Li2CaMnCl6 (space group R3) was studied in r2SCAN+U, where its average volume per atom equals 21.9 Å³ per atom.

Within r2SCAN+rVV10, orthorhombic Sr4P2O (space group Cmce, No. 64) is found to have an electron effective mass along [100] of 0.27 m₀, an effective mass of electrons along the crystallographic c axis of 0.27 m₀ and an electron effective mass along the b axis of 1.0 m₀.

Within DFT-HSE06, triclinic Cs2Ni(NO3)4 (space group P-1, No. 2) is found to have a computed band gap of 5.00 eV.

Within r2SCAN+rVV10, trigonal lead bismuth telluride (Pb2Bi2Te5) (space group P-3m1, No. 164) is found to have a color coordinate L* of 82, a CIE a* of 1, a CIE 1976 b* coordinate of -6 and a chroma (C*ab) of 6.